{"compound": "CsSrTeF", "space_group": "P4/nmm", "method": "vdW-DF3-opt2", "shear modulus (Hill average) [GPa]": 10.21, "Young's modulus (Hill average) [GPa]": 27.31, "elastic constant C11 [GPa]": 35.06, "elastic constant C12 [GPa]": 24.96, "elastic constant C13 [GPa]": 18.71, "elastic constant C33 [GPa]": 60.00}
{"compound": "Te2As2Se", "space_group": "R-3m, no. 166", "method": "PET-MAD-S 1.6+D3(BJ) (machine-learned potential)", "shear modulus (Hill average) [GPa]": 18.75, "Young's modulus (Hill average) [GPa]": 46.84, "elastic constant C11 [GPa]": 75.12, "elastic constant C12 [GPa]": 22.21, "elastic constant C13 [GPa]": 16.64, "elastic constant C33 [GPa]": 37.01}
{"compound": "Sc2AsPO8", "space_group": "Amm2, no. 38", "method": "DFT (PBEsol)", "shear modulus (Hill average) [GPa]": 52.81, "Young's modulus (Hill average) [GPa]": 132.1, "highest zone-centre vibration of the computed cell [cm⁻¹]": 1077, "energy of mixing from ScPO4 and ScAsO4 in the Cmcm structure [meV/atom]": 6.921, "Poisson's ratio (Hill average)": 0.251, "longitudinal speed of sound in a polycrystal [km/s]": 6.591}
{"compound": "Zn4Mg2GeO8", "space_group": "I4/mmm, no. 139", "method": "rigid-ion Morse (force field)", "shear modulus (Hill average) [GPa]": 90.69, "Young's modulus (Hill average) [GPa]": 228.0, "highest zone-centre vibration of the computed cell [cm⁻¹]": 820.1, "energy of mixing from Mg6GeO8 and Zn6GeO8 in the Fm-3m structure [meV/atom]": 2.174, "Poisson's ratio (Hill average)": 0.257, "longitudinal speed of sound in a polycrystal [km/s]": 6.952}
{"compound": "Ag3CuGe2S6", "space_group": "P1, no. 1", "method": "PET-OMAD-S (machine-learned potential)", "shear modulus (Hill average) [GPa]": 17.29, "Young's modulus (Hill average) [GPa]": 47.67, "highest zone-centre vibration of the computed cell [cm⁻¹]": 403.3, "energy of mixing from Cu2GeS3 and Ag2GeS3 in the Cc structure [meV/atom]": 4.726, "Poisson's ratio (Hill average)": 0.378, "longitudinal speed of sound in a polycrystal [km/s]": 4.251}
{"compound": "molybdenum tungsten antimonide MoWSb3", "space_group": "Cm, no. 8", "method": "PET-MAD-S 1.6 (machine-learned potential)", "shear modulus (Hill average) [GPa]": 60.85, "Young's modulus (Hill average) [GPa]": 150.6, "highest zone-centre vibration of the computed cell [cm⁻¹]": 262.7, "energy of mixing from Mo2Sb3 and W2Sb3 in the C2/m structure [meV/atom]": 2.212, "Poisson's ratio (Hill average)": 0.237, "longitudinal speed of sound in a polycrystal [km/s]": 4.198}
{"compound": "Ti5WMn4 intermetallic", "space_group": "P4/mmm, no. 123", "method": "MACE-MPA-0 (machine-learned potential)", "shear modulus (Hill average) [GPa]": 51.06, "Young's modulus (Hill average) [GPa]": 138.8, "elastic constant C11 [GPa]": 255.2, "elastic constant C12 [GPa]": 118.8, "elastic constant C13 [GPa]": 115.8, "elastic constant C33 [GPa]": 270.4}
{"compound": "Mn2FeCo intermetallic", "space_group": "I-4m2, no. 119", "method": "SevenNet-0 (machine-learned potential)", "shear modulus (Hill average) [GPa]": 70.54, "Young's modulus (Hill average) [GPa]": 188.7, "elastic constant C11 [GPa]": 224.9, "elastic constant C12 [GPa]": 192.8, "elastic constant C13 [GPa]": 169.2, "elastic constant C33 [GPa]": 233.4}
{"compound": "tantalum niobium nickel silicide TaNb3Ni2Si4", "space_group": "Cm, no. 8", "method": "MACE-MPA-0 (machine-learned potential)", "shear modulus (Hill average) [GPa]": 128.4, "Young's modulus (Hill average) [GPa]": 322.7, "highest zone-centre vibration of the computed cell [cm⁻¹]": 411.6, "energy of mixing from Nb2NiSi2 and Ta2NiSi2 in the Immm structure [meV/atom]": 1.931, "Poisson's ratio (Hill average)": 0.256, "longitudinal speed of sound in a polycrystal [km/s]": 6.956}
{"compound": "BSiGeP", "space_group": "P-4, no. 81", "method": "PET-OMat-S (machine-learned potential)", "shear modulus (Hill average) [GPa]": 82.29, "Young's modulus (Hill average) [GPa]": 196.5, "elastic constant C11 [GPa]": 192.0, "elastic constant C12 [GPa]": 67.63, "elastic constant C13 [GPa]": 64.03, "elastic constant C33 [GPa]": 188.5}
{"compound": "La2Au2CuPt3", "space_group": "Cm", "method": "PET-MAD-S 1.6 (machine-learned potential)", "shear modulus (Hill average) [GPa]": 26.23, "Young's modulus (Hill average) [GPa]": 72.67, "highest zone-centre vibration of the computed cell [cm⁻¹]": 186.8, "energy of mixing from LaAuCu2 and LaAuPt2 in the Cmcm structure [meV/atom]": -42.76, "Poisson's ratio (Hill average)": 0.385, "longitudinal speed of sound in a polycrystal [km/s]": 3.241}
{"compound": "LiSrMgSiN3", "space_group": "C2/m", "method": "PET-MAD-S 1.6 (machine-learned potential)", "shear modulus (Hill average) [GPa]": 75.61, "Young's modulus (Hill average) [GPa]": 183.1, "highest zone-centre vibration of the computed cell [cm⁻¹]": 904.5, "Poisson's ratio (Hill average)": 0.211, "longitudinal speed of sound in a polycrystal [km/s]": 7.535, "transverse speed of sound in a polycrystal [km/s]": 4.562}
{"compound": "Ga2AlInAs2Sb2", "space_group": "Cm, no. 8", "method": "PET-OMat-S (machine-learned potential)", "shear modulus (Hill average) [GPa]": 27.97, "Young's modulus (Hill average) [GPa]": 70.38, "highest zone-centre vibration of the computed cell [cm⁻¹]": 308.4, "energy of mixing from InAl3As2Sb2 and InGa3As2Sb2 in the Cm structure [meV/atom]": -7.072, "Poisson's ratio (Hill average)": 0.258, "Vickers hardness (empirical estimate) [GPa]": 4.223}
{"compound": "Y2CoIr2Rh", "space_group": "C2/m", "method": "MACE-MPA-0 (machine-learned potential)", "shear modulus (Hill average) [GPa]": 56.35, "Young's modulus (Hill average) [GPa]": 150.9, "highest zone-centre vibration of the computed cell [cm⁻¹]": 235.8, "energy of mixing from Y2Ir3Rh and Y2Co3Rh in the R-3m structure [meV/atom]": -27.78, "Poisson's ratio (Hill average)": 0.339, "longitudinal speed of sound in a polycrystal [km/s]": 4.506}
{"compound": "CdPb3SeTe3", "space_group": "Cm, no. 8", "method": "SevenNet-l3i5 (machine-learned potential)", "shear modulus (Hill average) [GPa]": 17.36, "Young's modulus (Hill average) [GPa]": 45.32, "Poisson's ratio (Hill average)": 0.306, "longitudinal speed of sound in a polycrystal [km/s]": 2.839, "transverse speed of sound in a polycrystal [km/s]": 1.502, "elastic Debye temperature [K]": 157.0}
{"compound": "HfZrPt2GaBi", "space_group": "I-4", "method": "PET-OMAD-S (machine-learned potential)", "shear modulus (Hill average) [GPa]": 59.38, "Young's modulus (Hill average) [GPa]": 155.7, "highest zone-centre vibration of the computed cell [cm⁻¹]": 225.0, "energy of mixing from Zr2Pt2GaBi and Hf2Pt2GaBi in the I-42d structure [meV/atom]": -0.365, "Poisson's ratio (Hill average)": 0.311, "longitudinal speed of sound in a polycrystal [km/s]": 4.161}